{"compound": "a-InGaZnO4 at a low density of 5.53 g/cm³", "system": "Ga atom (neighbours O at 1.83, 1.84, 1.85 and 1.88 Å; nearest metal Ga at 3.06 Å; 2.33 Å from the defect) at interstitial H (charge +1; as a hydroxyl; nearest metals Ga at 2.3 Å, In at 2.8 Å, In at 2.9 Å, In at 3.2 Å and In at 3.3 Å)", "method": "r2SCAN ΔSCF", "remark": "not checked against measurements; a learned potential made the glass; without the cell's charged background, about 0.2 eV higher per unit of positive charge", "Ga 2p core-level binding energy shift relative to the Ga average in the defect-free film [eV]": 0.24}
{"compound": "non-crystalline Ga2O3", "system": "Ga atom (with a share of the trapped electrons; neighbours O at 1.87, 2.00, 2.02 and 2.16 Å; nearest metal Ga at 2.40 Å; 3.44 Å from the defect) at interstitial H (charge -1; as a hydroxyl; nearest metals Ga at 2.5 Å, Ga at 2.5 Å, Ga at 2.6 Å, Ga at 2.7 Å and Ga at 2.7 Å)", "method": "r2SCAN ΔSCF", "remark": "not checked against measurements; a learned potential made the glass; metals trap two of the electrons, and in HSE06 such forms are almost never as stable as charge +1; includes a lasting rearrangement of the glass; without the cell's charged background, about 0.2 eV higher per unit of positive charge", "Ga 2p core-level binding energy shift relative to the Ga average in the defect-free film [eV]": -0.51}